Simulation summary

DFT (r2SCAN) gives tetragonal Al2Ta5Ti (#115) a density of 12.12 g/cm³, a mean distance to the nearest neighbour of 2.645 Å, a lattice constant a of 5.184 Å, a lattice constant c of 5.130 Å and a mean distance from the Ta site to its 14 nearest neighbours of 3.000 Å.
DFT (r2SCAN) gives rhombohedral CrLa2MgO6 (#148) a density of 6.369 g/cm³, a mean distance to the nearest neighbour of 2.028 Å, a lattice constant a of 5.530 Å, a lattice constant c of 13.29 Å and a mean distance from the Cr site to its 6 nearest neighbours of 1.915 Å.
DFT-PBEsol predicts that PdPtNiSi3 (Pmm2) has a density of 8.673 g/cm³, a mean distance to the nearest neighbour of 2.359 Å, a lattice constant a of 3.133 Å, a lattice constant b of 4.103 Å, a lattice constant c of 6.619 Å and a mean distance from the Pd site to its 8 nearest neighbours of 2.578 Å.
DFT-PBEsol predicts that Cu3AsS4 (P-43m) has a density of 4.768 g/cm³, a mean distance to the nearest neighbour of 2.359 Å, a lattice constant a of 5.157 Å and a mean distance from the As site to its 4 nearest neighbours of 2.505 Å. Experiment gives Cu3AsS4 (enargite, Pmn21) a density of 4.45 g/cm³ (natural mineral).
DFT (r2SCAN) gives trigonal InZn6SrBa (#164) (P-3m1-type order, 0% pairs of dissimilar atoms) a density of 6.135 g/cm³, a mean distance to the nearest neighbour of 2.789 Å, a lattice constant a of 6.045 Å and a lattice constant c of 12.52 Å.
DFT-PBEsol predicts that MnCu5 (Amm2) (remark: not the ground state) has a density of 8.858 g/cm³, a mean distance to the nearest neighbour of 2.516 Å, a lattice constant a of 4.169 Å, a lattice constant b of 2.547 Å, a lattice constant c of 13.16 Å and a mean distance from the Cu site to its 12 nearest neighbours of 2.542 Å.
DFT (r2SCAN) gives orthorhombic Co5W (#38) a density of 11.47 g/cm³, a mean distance to the nearest neighbour of 2.445 Å, a lattice constant a of 4.108 Å, a lattice constant b of 2.571 Å, a lattice constant c of 13.12 Å and a mean distance from the Co site to its 12 nearest neighbours of 2.531 Å.
DFT (r2SCAN) predicts that trigonal In2NAs (#156) has a density of 5.934 g/cm³, a mean distance to the nearest neighbour of 2.380 Å, a lattice constant a of 3.578 Å, a lattice constant c of 16.08 Å and a mean distance from the As site to its first shell of neighbours of 3.267 Å.
DFT-PBEsol predicts that rhombohedral Ni2Pt3Fe2 (#160) has a density of 14.87 g/cm³, a mean distance to the nearest neighbour of 2.555 Å, a lattice constant a of 2.661 Å, a lattice constant c of 44.49 Å and a mean distance from the Fe site to its 12 nearest neighbours of 2.607 Å.
DFT-PBEsol gives tetragonal CdCuCoCr (#129) a density of 8.945 g/cm³, a mean distance to the nearest neighbour of 2.535 Å, a lattice constant a of 3.884 Å, a lattice constant c of 7.062 Å and a mean distance from the Cd site to its 8 nearest neighbours of 2.624 Å.
r²SCAN+rVV10 gives tetradymite-type Bi2SeTe2 a density of 7.579 g/cm³, a mean distance to the nearest neighbour of 3.053 Å, a lattice constant a of 4.304 Å, a lattice constant c of 30.82 Å and a mean distance from the Bi site to its 6 nearest neighbours of 3.069 Å. In experiments on it, the density is 8.08 g/cm³ (kawazulite, calculated from X-ray cell) and a = 4.298 Å (tetradymite type).
hybrid DFT (HSE06) gives rhombohedral SnHgPb2S4 (#166) a density of 7.294 g/cm³, a mean distance to the nearest neighbour of 2.878 Å, a lattice constant a of 4.125 Å, a lattice constant c of 39.95 Å and a mean distance from the Hg site to its 6 nearest neighbours of 2.802 Å.
DFT (r2SCAN) gives tetragonal Fe2ZrSr3O9 (#123) a density of 5.441 g/cm³, a mean distance to the nearest neighbour of 2.093 Å, a lattice constant a of 3.995 Å, a lattice constant c of 11.66 Å and a mean distance from the Zr site to its 6 nearest neighbours of 2.035 Å.
hybrid DFT (HSE06) gives orthorhombic Cs3H2F (#63) a density of 3.780 g/cm³, a mean distance to the nearest neighbour of 3.072 Å, a lattice constant a of 6.263 Å, a lattice constant b of 18.80 Å and a lattice constant c of 6.265 Å.
DFT (r2SCAN) predicts that Rh2AuGe (Fm-3m) has a density of 13.29 g/cm³, a mean distance to the nearest neighbour of 2.682 Å, a lattice constant a of 6.193 Å and a mean distance from the Au site to its 8 nearest neighbours of 2.682 Å.
r²SCAN+D3(BJ) predicts that monoclinic C2CuN2Se2 (#12) has a density of 3.669 g/cm³, a mean distance to the nearest neighbour of 1.537 Å, a lattice constant a of 12.14 Å, a lattice constant b of 3.534 Å, a lattice constant c of 5.797 Å and a β of the conventional cell of 95.70 °.
DFT (r2SCAN) gives monoclinic Ni3Pt3Co2 (#6) a density of 14.49 g/cm³, a mean distance to the nearest neighbour of 2.531 Å, a lattice constant a of 5.221 Å, a lattice constant b of 3.677 Å, a lattice constant c of 5.828 Å and a β of the conventional cell of 115.7 °.
DFT-PBEsol gives orthorhombic YMg3Te4 (#65) a density of 5.194 g/cm³, a mean distance to the nearest neighbour of 2.966 Å, a lattice constant a of 8.595 Å, a lattice constant b of 12.01 Å, a lattice constant c of 4.164 Å and a mean distance from the Mg site to its 6 nearest neighbours of 2.977 Å.
DFT (r2SCAN) predicts that tetragonal PbRu2La2Si (#99) has a density of 8.318 g/cm³, a mean distance to the nearest neighbour of 2.727 Å, a lattice constant a of 4.454 Å, a lattice constant c of 7.196 Å and a mean distance from the Pb site to its 4 nearest neighbours of 2.763 Å.
DFT-PBEsol gives orthorhombic ZnCo (#59) a density of 8.834 g/cm³, a mean distance to the nearest neighbour of 2.460 Å, a lattice constant a of 2.600 Å and a mean distance from the Co site to its 12 nearest neighbours of 2.525 Å.
DFT (r2SCAN) predicts that hcp Al (P63/mmc) (at 5 GPa) has a density of 2.952 g/cm³, a mean distance to the nearest neighbour of 2.774 Å and a shortest distance from Al to another atom of 2.774 Å. Measurements on Al (fcc, Fm-3m) at ambient pressure find a density of 2.7 g/cm³.
DFT (r2SCAN) gives tetragonal Lu5CSe4 (#87) a density of 9.585 g/cm³, a mean distance to the nearest neighbour of 2.572 Å, a lattice constant a of 8.722 Å, a lattice constant c of 5.478 Å and a mean distance from the Lu site to its 6 nearest neighbours of 2.769 Å.
r²SCAN+D3(BJ) gives tetragonal carbon bisulfide (#136) (under 1.5 GPa) a density of 1.838 g/cm³, a mean distance to the nearest neighbour of 1.548 Å and a shortest distance from C to another atom of 1.548 Å. Experimentally, CS2 (Cmce) at ambient pressure has a density of 1.554 g/cm³.
DFT-PBEsol gives orthorhombic ordered Cs1.5K0.5PdH2 (#38) a density of 4.443 g/cm³, a mean distance to the nearest neighbour of 2.223 Å, a lattice constant a of 6.129 Å, a lattice constant b of 6.140 Å, a lattice constant c of 13.00 Å and a mean distance from the K site to its 5 nearest neighbours of 3.072 Å.
DFT-PBEsol predicts that trigonal Sn3Au2Ag7 (#156) has a density of 11.09 g/cm³, a mean distance to the nearest neighbour of 2.889 Å, a lattice constant a of 3.028 Å, a lattice constant c of 28.39 Å and a mean distance from the Au site to its first shell of neighbours of 2.937 Å.
DFT-PBEsol gives hexagonal PbMn3Ge2 (#191) a density of 9.071 g/cm³, a mean distance to the nearest neighbour of 2.503 Å, a lattice constant a of 5.306 Å, a lattice constant c of 3.884 Å and a mean distance from the Pb site to its 6 nearest neighbours of 2.653 Å.
DFT-PBEsol gives orthorhombic PbHgKCs (#40) a density of 5.750 g/cm³, a mean distance to the nearest neighbour of 3.333 Å, a lattice constant a of 6.966 Å, a lattice constant b of 8.435 Å, a lattice constant c of 11.40 Å and a mean distance from the Hg site to its 2 nearest neighbours of 2.854 Å.
DFT (r2SCAN) gives rhombohedral AuPt2NiSc4 (#166) a density of 9.664 g/cm³, a mean distance to the nearest neighbour of 2.761 Å, a lattice constant a of 4.634 Å, a lattice constant c of 22.89 Å and a mean distance from the Au site to its 8 nearest neighbours of 2.884 Å.
r²SCAN+D3(BJ) predicts that orthorhombic C2N2Te3 (#62) has a density of 4.037 g/cm³, a mean distance to the nearest neighbour of 1.643 Å, a lattice constant a of 10.21 Å, a lattice constant b of 14.66 Å, a lattice constant c of 4.778 Å and a mean distance from the Te site to its first shell of neighbours of 2.394 Å.
DFT (r2SCAN) gives orthorhombic ordered HgMnS0.5Te1.5 (#47) a density of 7.587 g/cm³, a mean distance to the nearest neighbour of 2.827 Å, a lattice constant a of 4.066 Å, a lattice constant b of 5.999 Å, a lattice constant c of 8.308 Å and a mean distance from the Mn site to its 6 nearest neighbours of 2.946 Å.
DFT (r2SCAN) gives orthorhombic Al4CuNiIr2 (#38) a density of 9.847 g/cm³, a mean distance to the nearest neighbour of 2.531 Å, a lattice constant a of 4.225 Å, a lattice constant b of 5.755 Å, a lattice constant c of 8.526 Å and a mean distance from the Ir site to its 14 nearest neighbours of 2.729 Å.
DFT-PBEsol predicts that RbMnBiCl6 (P312) has a density of 3.270 g/cm³, a mean distance to the nearest neighbour of 2.617 Å, a lattice constant a of 6.809 Å, a lattice constant c of 7.109 Å and a mean distance from the Rb site to its 6 nearest neighbours of 3.282 Å.